Relaxed structures from a DFT study of Sn on Pt's site at the 1/2⟨110⟩ 60° dislocation in Pt (Fm-3m)

They can include metastable forms and reference structures, such as a clean host or a free molecule. Learned potentials proposed many of the starting structures, and made any amorphous part.

The defect in the dipole's cell (Pt629Sn), relaxed in PBEsol with the first 417 atoms held:
630
Lattice="42.2779 0 -0.6929 1.1936 27.1104 0.6847 0 0 8.3149" pbc="T T T"
Pt 19.886 1.14 -0.294
Pt 40.86 10.074 -0.264
Pt 42.398 12.442 -0.335
Pt 14.929 1.365 -0.198
Pt 28.166 5.28 -0.194
Pt 23.306 5.441 -0.23
Pt 25.012 7.633 -0.173
Pt 39.349 7.726 -0.17
Pt 36.134 9.88 -0.16
Pt 41.211 3.319 -0.053
Pt 37.839 5.403 -0.083
Pt 29.799 7.508 -0.136
Pt 34.577 7.553 -0.115
Pt 31.403 9.778 -0.118
Pt 26.667 9.852 -0.117
Pt 23.578 12.271 -0.046
Pt 20.491 14.74 0.061
Pt 22.11 16.962 0.119
Pt 6.497 8.136 0.16
Pt 19.104 19.406 0.208
Pt 20.867 21.591 0.25
Pt 3.283 10.302 0.276
Pt 22.611 23.738 0.27
Pt 1.832 7.935 0.397
Pt 19.376 26.111 0.375
Pt 3.902 3.552 0.641
Pt 0.425 5.613 0.55
Pt 2.385 1.282 0.67
Pt 5.384 5.79 0.67
Pt 7.409 1.505 0.841
Pt 22.359 1.022 1.047
Pt 17.409 1.259 1.143
Pt 24.053 3.176 1.091
Pt 12.444 1.446 1.191
Pt 19.124 3.394 1.151
Pt 9.064 3.68 1.159
Pt 30.59 5.237 1.244
Pt 25.738 5.352 1.16
Pt 20.866 5.542 1.173
Pt 15.929 5.752 1.247
Pt 27.405 7.556 1.227
Pt 22.625 7.728 1.214
Pt 41.734 7.829 1.162
Pt 38.498 9.97 1.181
Pt 14.135 3.605 1.255
Pt 35.419 5.313 1.308
Pt 40.266 5.507 1.277
Pt 10.762 5.854 1.346
Pt 32.19 7.507 1.269
Pt 36.963 7.631 1.253
Pt 17.899 7.949 1.26
Pt 13.284 8.148 1.343
Pt 29.034 9.793 1.27
Pt 33.769 9.811 1.255
Pt 24.306 9.941 1.27
Pt 19.616 10.17 1.302
Pt 25.925 12.167 1.324
Pt 42.171 1.156 1.377
Pt 8.763 8.133 1.436
Pt 14.958 10.408 1.369
Pt 21.236 12.392 1.36
Pt 16.558 12.638 1.411
Pt 22.828 14.614 1.423
Pt 2.049 26.11 1.411
Pt 7.009 26.345 1.436
Pt 10.299 10.499 1.458
Pt 11.866 12.784 1.473
Pt 18.149 14.861 1.467
Pt 13.451 15.044 1.499
Pt 8.742 15.061 1.545
Pt 19.773 17.083 1.526
Pt 15.062 17.283 1.539
Pt 10.327 17.362 1.539
Pt 7.154 19.589 1.536
Pt 3.893 21.74 1.505
Pt 8.726 21.892 1.52
Pt 5.439 24.047 1.453
Pt 5.625 10.413 1.583
Pt 7.17 12.741 1.56
Pt 4.032 14.919 1.631
Pt 5.595 17.263 1.58
Pt 21.477 19.298 1.577
Pt 2.381 19.417 1.591
Pt 16.719 19.502 1.596
Pt 11.931 19.631 1.558
Pt 13.566 21.857 1.617
Pt 10.327 24.161 1.561
Pt 4.186 8.041 1.68
Pt 0.937 10.184 1.742
Pt 2.468 12.557 1.679
Pt 18.426 21.693 1.653
Pt 20.14 23.853 1.695
Pt 15.229 24.049 1.711
Pt 21.849 25.993 1.715
Pt 11.971 26.372 1.709
Pt 16.908 26.219 1.792
Pt 2.878 5.714 1.933
Pt 1.406 3.435 2.005
Pt 4.893 1.414 2.082
Pt 6.46 3.672 2.175
Pt 42.398 12.442 2.437
Pt 19.886 1.14 2.478
Pt 9.943 1.492 2.474
Pt 21.594 3.28 2.498
Pt 23.306 5.441 2.541
Pt 40.859 10.074 2.507
Pt 14.929 1.365 2.573
Pt 16.637 3.508 2.587
Pt 28.166 5.28 2.577
Pt 18.411 5.65 2.59
Pt 8.079 5.824 2.644
Pt 29.799 7.508 2.636
Pt 25.012 7.633 2.599
Pt 39.349 7.726 2.602
Pt 20.252 7.835 2.617
Pt 36.134 9.88 2.612
Pt 41.211 3.319 2.719
Pt 11.615 3.668 2.662
Pt 37.839 5.403 2.688
Pt 13.394 5.828 2.683
Pt 34.577 7.553 2.657
Pt 15.576 8.061 2.684
Pt 31.403 9.778 2.654
Pt 26.667 9.852 2.654
Pt 21.955 10.049 2.667
Pt 17.285 10.295 2.717
Pt 23.578 12.271 2.726
Pt 11.017 8.177 2.773
Pt 12.629 10.482 2.798
Pt 18.898 12.518 2.77
Pt 14.214 12.732 2.826
Pt 20.491 14.74 2.833
Pt 2.986 23.939 2.84
Pt 4.534 26.236 2.789
Pt 6.497 8.136 2.932
Pt 7.97 10.47 2.898
Pt 9.519 12.784 2.899
Pt 15.803 14.967 2.87
Pt 11.096 15.078 2.904
Pt 22.11 16.962 2.891
Pt 17.423 17.193 2.923
Pt 7.96 17.331 2.938
Pt 12.695 17.344 2.923
Pt 4.767 19.512 2.939
Pt 9.541 19.634 2.925
Pt 6.312 21.83 2.886
Pt 11.142 21.902 2.95
Pt 7.883 24.131 2.87
Pt 9.486 26.403 2.935
Pt 3.283 10.302 3.048
Pt 4.817 12.664 3.001
Pt 6.387 15.004 2.968
Pt 3.231 17.173 3.01
Pt 19.104 19.406 2.98
Pt 14.325 19.58 2.967
Pt 20.867 21.591 3.021
Pt 15.994 21.783 3.035
Pt 22.611 23.738 3.042
Pt 12.779 24.121 3.044
Pt 1.679 14.814 3.077
Pt 17.681 23.958 3.103
Pt 19.376 26.111 3.147
Pt 1.832 7.935 3.169
Pt 14.443 26.308 3.173
Pt 0.425 5.613 3.322
Pt 2.385 1.282 3.441
Pt 3.902 3.552 3.412
Pt 5.385 5.79 3.442
Pt 7.409 1.505 3.613
Pt 22.359 1.022 3.818
Pt 17.409 1.259 3.915
Pt 24.053 3.176 3.863
Pt 19.124 3.394 3.923
Pt 9.064 3.68 3.931
Pt 25.738 5.352 3.931
Pt 20.866 5.543 3.944
Pt 41.734 7.829 3.933
Pt 12.444 1.446 3.963
Pt 14.135 3.605 4.027
Pt 30.59 5.237 4.016
Pt 40.266 5.507 4.048
Pt 15.929 5.752 4.018
Pt 32.19 7.507 4.04
Pt 27.405 7.556 3.998
Pt 36.963 7.631 4.025
Pt 22.625 7.728 3.986
Pt 17.9 7.949 4.032
Pt 29.034 9.793 4.042
Pt 33.769 9.811 4.026
Pt 24.306 9.941 4.042
Pt 38.498 9.97 3.953
Pt 42.171 1.156 4.149
Pt 35.419 5.313 4.079
Pt 10.763 5.854 4.118
Pt 13.284 8.148 4.114
Pt 19.616 10.17 4.074
Pt 14.958 10.408 4.14
Pt 25.925 12.167 4.095
Pt 21.236 12.392 4.132
Pt 8.763 8.133 4.208
Pt 10.299 10.499 4.23
Pt 16.558 12.638 4.183
Pt 11.866 12.784 4.245
Pt 22.828 14.614 4.195
Pt 18.149 14.861 4.239
Pt 5.439 24.047 4.225
Pt 2.049 26.11 4.182
Pt 7.009 26.345 4.208
Pt 7.17 12.741 4.331
Pt 13.451 15.044 4.271
Pt 8.742 15.061 4.316
Pt 19.773 17.083 4.298
Pt 15.062 17.283 4.311
Pt 10.327 17.362 4.311
Pt 21.477 19.298 4.349
Pt 7.153 19.589 4.308
Pt 11.931 19.631 4.33
Pt 3.893 21.74 4.277
Pt 8.726 21.892 4.292
Pt 10.327 24.161 4.332
Pt 5.625 10.413 4.355
Pt 2.468 12.557 4.45
Pt 4.032 14.919 4.403
Pt 5.595 17.263 4.352
Pt 2.381 19.417 4.362
Pt 16.719 19.502 4.367
Pt 18.426 21.693 4.425
Pt 13.566 21.857 4.389
Pt 4.186 8.041 4.452
Pt 0.937 10.184 4.514
Pt 20.14 23.853 4.467
Pt 15.229 24.049 4.482
Pt 21.849 25.992 4.487
Pt 11.971 26.372 4.48
Pt 16.908 26.219 4.564
Pt 2.878 5.714 4.705
Pt 1.406 3.435 4.777
Pt 4.894 1.414 4.854
Pt 6.46 3.672 4.947
Pt 19.886 1.14 5.25
Pt 9.943 1.492 5.246
Pt 42.398 12.442 5.208
Pt 14.929 1.365 5.345
Pt 21.594 3.28 5.27
Pt 28.166 5.28 5.349
Pt 23.306 5.441 5.313
Pt 40.859 10.074 5.279
Pt 16.638 3.508 5.359
Pt 11.615 3.668 5.433
Pt 18.412 5.65 5.362
Pt 8.079 5.824 5.416
Pt 29.799 7.508 5.408
Pt 25.012 7.633 5.37
Pt 34.577 7.553 5.428
Pt 39.349 7.726 5.373
Pt 20.252 7.835 5.389
Pt 31.403 9.778 5.425
Pt 26.667 9.852 5.426
Pt 36.134 9.88 5.384
Pt 21.955 10.049 5.439
Pt 41.211 3.319 5.491
Pt 37.839 5.403 5.46
Pt 13.394 5.828 5.455
Pt 15.576 8.061 5.456
Pt 11.017 8.177 5.545
Pt 17.285 10.295 5.489
Pt 23.578 12.271 5.498
Pt 18.898 12.518 5.542
Pt 12.629 10.482 5.569
Pt 14.214 12.732 5.597
Pt 20.491 14.74 5.604
Pt 15.803 14.967 5.641
Pt 2.986 23.939 5.612
Pt 7.883 24.131 5.642
Pt 4.534 26.236 5.56
Pt 6.497 8.136 5.703
Pt 7.97 10.47 5.67
Pt 9.519 12.784 5.67
Pt 6.387 15.004 5.739
Pt 11.096 15.078 5.675
Pt 22.11 16.962 5.663
Pt 17.423 17.193 5.695
Pt 7.96 17.331 5.71
Pt 12.695 17.344 5.695
Pt 4.767 19.512 5.711
Pt 9.541 19.634 5.697
Pt 14.325 19.58 5.739
Pt 6.312 21.83 5.658
Pt 11.142 21.902 5.722
Pt 9.486 26.403 5.706
Pt 3.283 10.302 5.819
Pt 4.817 12.664 5.772
Pt 1.679 14.814 5.848
Pt 3.231 17.173 5.782
Pt 19.104 19.406 5.751
Pt 20.867 21.591 5.793
Pt 15.994 21.783 5.807
Pt 22.61 23.738 5.813
Pt 12.779 24.121 5.815
Pt 1.832 7.935 5.94
Pt 17.68 23.958 5.875
Pt 19.376 26.111 5.919
Pt 14.443 26.308 5.944
Pt 0.425 5.613 6.093
Pt 2.385 1.282 6.213
Pt 3.902 3.552 6.184
Pt 5.385 5.79 6.213
Pt 7.409 1.505 6.384
Pt 22.359 1.022 6.59
Pt 24.053 3.176 6.634
Pt 17.409 1.259 6.687
Pt 12.444 1.446 6.735
Pt 19.124 3.394 6.695
Pt 9.064 3.68 6.702
Pt 25.738 5.352 6.703
Pt 20.866 5.543 6.716
Pt 41.734 7.829 6.705
Pt 38.498 9.97 6.725
Pt 14.135 3.605 6.798
Pt 30.59 5.237 6.788
Pt 40.266 5.507 6.82
Pt 15.929 5.752 6.79
Pt 32.19 7.507 6.812
Pt 27.405 7.556 6.77
Pt 36.963 7.631 6.797
Pt 22.625 7.728 6.758
Pt 17.9 7.949 6.803
Pt 29.034 9.793 6.814
Pt 33.769 9.811 6.798
Pt 24.306 9.941 6.814
Pt 19.616 10.17 6.846
Pt 42.171 1.156 6.921
Pt 35.419 5.313 6.851
Pt 10.762 5.854 6.889
Pt 13.284 8.148 6.886
Pt 14.958 10.408 6.912
Pt 25.925 12.167 6.867
Pt 21.236 12.392 6.904
Pt 8.763 8.133 6.98
Pt 10.299 10.499 7.002
Pt 16.558 12.638 6.954
Pt 11.866 12.784 7.017
Pt 22.828 14.614 6.966
Pt 18.149 14.861 7.011
Pt 13.451 15.044 7.042
Pt 3.893 21.74 7.048
Pt 5.439 24.047 6.996
Pt 2.049 26.11 6.954
Pt 7.009 26.345 6.979
Pt 5.625 10.413 7.126
Pt 7.17 12.741 7.103
Pt 8.742 15.061 7.088
Pt 19.773 17.083 7.07
Pt 5.595 17.263 7.123
Pt 15.062 17.283 7.083
Pt 10.327 17.362 7.083
Pt 21.477 19.298 7.12
Pt 2.381 19.417 7.134
Pt 16.719 19.502 7.139
Pt 7.153 19.589 7.08
Pt 11.931 19.631 7.101
Pt 8.726 21.892 7.063
Pt 10.327 24.161 7.104
Pt 4.186 8.041 7.224
Pt 2.468 12.557 7.222
Pt 4.032 14.919 7.174
Pt 18.426 21.693 7.196
Pt 13.566 21.857 7.16
Pt 20.14 23.853 7.239
Pt 0.937 10.184 7.286
Pt 15.229 24.049 7.254
Pt 21.849 25.992 7.259
Pt 16.908 26.219 7.336
Pt 11.971 26.372 7.252
Pt 1.406 3.435 7.549
Pt 2.878 5.714 7.477
Pt 4.893 1.414 7.625
Pt 6.46 3.672 7.718
Pt 9.943 1.492 8.018
Pt 21.594 3.28 8.042
Pt 16.637 3.508 8.131
Pt 18.411 5.65 8.134
Pt 11.615 3.668 8.205
Pt 8.079 5.824 8.187
Pt 13.393 5.828 8.227
Pt 20.252 7.835 8.16
Pt 15.576 8.061 8.227
Pt 21.955 10.049 8.211
Pt 11.017 8.177 8.317
Pt 17.285 10.295 8.261
Pt 12.629 10.482 8.341
Pt 18.898 12.518 8.314
Pt 4.533 26.236 8.332
Pt 7.97 10.47 8.442
Pt 14.214 12.732 8.369
Pt 9.519 12.784 8.442
Pt 15.803 14.967 8.413
Pt 11.096 15.078 8.447
Pt 6.312 21.83 8.429
Pt 2.986 23.939 8.384
Pt 7.883 24.131 8.414
Pt 4.817 12.664 8.544
Pt 6.387 15.004 8.511
Pt 17.423 17.193 8.467
Pt 7.96 17.331 8.482
Pt 12.695 17.344 8.467
Pt 4.767 19.512 8.483
Pt 9.541 19.634 8.468
Pt 14.325 19.58 8.511
Pt 11.142 21.902 8.493
Pt 9.485 26.403 8.478
Pt 1.679 14.814 8.62
Pt 3.231 17.173 8.554
Pt 15.994 21.783 8.578
Pt 17.68 23.958 8.647
Pt 12.779 24.121 8.587
Pt 14.443 26.308 8.716
Pt 24.823 0.92 -0.369
Pt 29.759 0.778 -0.276
Pt 26.502 3.092 -0.287
Pt 39.263 14.588 -0.262
Pt 37.7 12.221 -0.212
Pt 31.41 2.977 -0.123
Pt 33.006 5.248 -0.093
Pt 28.276 12.092 -0.077
Pt 32.985 12.078 -0.122
Pt 29.861 14.351 -0.051
Pt 34.56 14.391 -0.14
Pt 34.723 0.793 0.012
Pt 39.687 1.035 0.017
Pt 36.29 3.096 -0.023
Pt 25.169 14.496 0.011
Pt 31.437 16.642 -0.039
Pt 32.975 19.047 -0.027
Pt 26.773 16.728 0.053
Pt 28.455 18.99 0.08
Pt 30.863 21.283 0.096
Pt 23.829 19.179 0.161
Pt 25.784 21.381 0.174
Pt 27.584 23.54 0.175
Pt 29.283 25.706 0.238
Pt 32.635 23.46 0.276
Pt 24.323 25.878 0.28
Pt 34.326 25.62 0.637
Pt 37.836 23.59 0.82
Pt 42.802 23.828 0.784
Pt 39.348 25.865 0.766
Pt 36.382 21.337 0.863
Pt 41.318 21.534 0.882
Pt 27.283 0.84 1.024
Pt 39.905 19.212 1.032
Pt 40.051 12.33 1.114
Pt 41.609 14.703 1.06
Pt 38.449 16.845 1.141
Pt 28.953 3.024 1.156
Pt 35.342 12.133 1.224
Pt 36.917 14.468 1.188
Pt 32.248 0.732 1.291
Pt 33.849 3.007 1.339
Pt 30.63 12.06 1.29
Pt 32.209 14.355 1.294
Pt 33.765 16.664 1.287
Pt 35.24 18.984 1.254
Pt 37.194 0.905 1.417
Pt 38.744 3.203 1.356
Pt 27.514 14.404 1.367
Pt 29.103 16.654 1.395
Pt 30.723 18.955 1.423
Pt 24.443 16.837 1.475
Pt 26.155 19.07 1.508
Pt 28.278 21.308 1.523
Pt 33.633 21.31 1.524
Pt 30.093 23.486 1.544
Pt 23.313 21.48 1.602
Pt 25.088 23.629 1.607
Pt 26.798 25.779 1.624
Pt 0.87 17.069 1.684
Pt 31.774 25.673 1.742
Pt 35.261 23.439 2.107
Pt 36.829 25.719 2.145
Pt 41.836 25.989 2.127
Pt 40.327 23.711 2.202
Pt 42.28 19.315 2.341
Pt 38.872 21.43 2.296
Pt 24.822 0.92 2.403
Pt 40.794 16.962 2.448
Pt 29.75 0.79 2.497
Pt 26.501 3.092 2.485
Pt 39.264 14.587 2.509
Pt 37.544 19.108 2.518
Pt 31.41 2.98 2.65
Pt 32.985 12.076 2.649
Pt 37.7 12.22 2.559
Pt 34.561 14.383 2.631
Pt 36.112 16.714 2.601
Pt 36.289 3.093 2.749
Pt 33.006 5.249 2.678
Pt 28.277 12.093 2.694
Pt 29.862 14.353 2.72
Pt 31.435 16.636 2.733
Pt 32.977 18.994 2.748
Pt 34.717 0.787 2.783
Pt 39.68 1.033 2.787
Pt 25.169 14.496 2.782
Pt 26.772 16.727 2.824
Pt 28.449 18.986 2.852
Pt 23.828 19.178 2.932
Pt 30.905 21.288 2.858
Pt 25.771 21.379 2.948
Pt 1.47 21.639 2.918
Pt 27.577 23.541 2.944
Pt 32.633 23.461 3.034
Pt 29.276 25.709 3.009
Pt 24.321 25.878 3.052
Pt 34.312 25.615 3.406
Pt 39.336 25.859 3.536
Pt 36.352 21.336 3.627
Pt 37.823 23.581 3.592
Pt 42.802 23.829 3.555
Pt 41.321 21.534 3.651
Pt 27.283 0.841 3.798
Pt 41.609 14.703 3.832
Pt 39.904 19.21 3.8
Pt 28.954 3.024 3.93
Pt 40.051 12.33 3.886
Pt 38.449 16.843 3.91
Pt 35.343 12.129 3.997
Pt 36.917 14.465 3.957
Pt 35.236 18.988 4.027
Pt 32.248 0.728 4.063
Pt 33.849 3.005 4.11
Pt 38.743 3.203 4.127
Pt 30.63 12.059 4.062
Pt 32.208 14.348 4.065
Pt 27.514 14.403 4.139
Pt 33.769 16.645 4.055
Pt 37.193 0.904 4.188
Pt 29.101 16.653 4.167
Pt 24.443 16.837 4.247
Pt 30.72 18.958 4.187
Pt 26.154 19.07 4.281
Pt 28.275 21.308 4.28
Pt 33.569 21.3 4.302
Pt 30.09 23.488 4.307
Pt 23.313 21.48 4.375
Pt 25.088 23.629 4.38
Pt 26.797 25.779 4.396
Pt 0.87 17.07 4.457
Pt 31.769 25.671 4.5
Pt 35.261 23.441 4.866
Pt 36.83 25.717 4.917
Pt 41.836 25.99 4.897
Pt 40.328 23.712 4.97
Pt 42.277 19.315 5.113
Pt 38.88 21.429 5.057
Pt 24.823 0.92 5.175
Pt 40.793 16.961 5.221
Pt 29.76 0.775 5.272
Pt 26.502 3.092 5.257
Pt 37.7 12.221 5.331
Pt 39.263 14.587 5.281
Pt 37.551 19.1 5.282
Pt 31.41 2.976 5.421
Pt 33.006 5.248 5.45
Pt 32.985 12.076 5.421
Pt 34.56 14.385 5.403
Pt 36.112 16.703 5.367
Pt 36.29 3.095 5.519
Pt 28.276 12.092 5.466
Pt 29.861 14.351 5.492
Pt 31.431 16.631 5.505
Pt 32.977 18.965 5.506
Pt 34.722 0.79 5.554
Pt 39.687 1.037 5.556
Pt 25.169 14.496 5.554
Pt 26.772 16.727 5.596
Pt 28.452 18.988 5.623
Pt 30.842 21.284 5.626
Pt 23.829 19.179 5.704
Pt 25.783 21.38 5.721
Pt 1.469 21.638 5.69
Pt 27.584 23.54 5.715
Pt 32.617 23.445 5.815
Pt 29.279 25.708 5.781
Pt 24.322 25.878 5.824
Pt 34.321 25.612 6.179
Pt 42.802 23.828 6.327
Pt 39.348 25.866 6.306
Pt 36.4 21.328 6.4
Pt 41.317 21.534 6.424
Pt 37.837 23.588 6.363
Pt 27.286 0.839 6.569
Pt 41.609 14.703 6.604
Pt 39.903 19.21 6.573
Pt 28.954 3.022 6.7
Pt 40.051 12.33 6.657
Pt 36.916 14.468 6.731
Pt 38.447 16.843 6.683
Pt 32.252 0.726 6.834
Pt 30.63 12.059 6.834
Pt 35.342 12.133 6.769
Pt 32.208 14.351 6.839
Pt 33.762 16.655 6.837
Pt 35.259 18.959 6.79
Pt 33.849 3.007 6.882
Pt 38.747 3.206 6.899
Pt 27.513 14.402 6.911
Pt 29.101 16.652 6.94
Pt 37.21 0.919 6.96
Pt 24.444 16.836 7.019
Pt 30.725 18.957 6.96
Pt 26.156 19.069 7.053
Pt 28.292 21.309 7.058
Sn 33.684 21.314 7.052
Pt 23.316 21.481 7.146
Pt 30.089 23.484 7.088
Pt 0.87 17.07 7.228
Pt 25.091 23.63 7.151
Pt 26.8 25.778 7.167
Pt 31.782 25.651 7.279
Pt 35.3 23.46 7.657
Pt 40.332 23.715 7.743
Pt 36.861 25.745 7.685
Pt 41.84 25.991 7.67
Pt 38.878 21.431 7.838
Pt 42.278 19.315 7.884
Pt 40.793 16.962 7.992
Pt 36.111 16.707 8.15
Pt 37.552 19.102 8.063
Pt 1.468 21.638 8.461
